1. Zr3GeO8 in Immm, uniaxial [010] strain of +2%: r2SCAN meta-GGA computed band gap 2.56 eV